Compound & Case & Theory & Remark & NQCC C_Q for ¹⁷O [MHz] \\
\hline
low-density amorphous InGaZnO$_4$ (5.24 g/cm³) & O atom (bonded to 1 In and 2 Ga at 1.88 to 2.23 Å), defect-free, quenched sample 1 & r2SCAN with semicore states & such values missed their lab check; a learned potential made the glass & 4.60 \\